Q: What does GGA-PBEsol give for O diffusion along the coincidence interface of Mo(110) with Ta-terminated WC-type TaN(0001) (15:14 coincidence cell, rotation angle 0.4°, TaN strained by 1.4% and -0.7%) (remark: the same calculation in r2SCAN missed its lab check; an idealized interface; the saddle lies below the minimum in this method, so it's no true barrier)?
A: The change in diffusion activation energy from bulk to boundary (direction of lowest activation energy) is 1.81 eV and the activation energy in the easiest direction minus the bulk value, plus the segregation energy is -0.63 eV.